Computed values

Ir<sub>8</sub>La<sub>2</sub>Ca<sub>2</sub>As<sub>7</sub>P [I4mm]
functional: GGA-PBEsol
remark: doubtful: the cell and its end members may not have kept one structure
enthalpy of mixing ΔH<sub>mix</sub> from the P4/mmm end members CaLaIr<sub>4</sub>P<sub>4</sub> and CaLaIr<sub>4</sub>As<sub>4</sub>: -3.242 meV/atom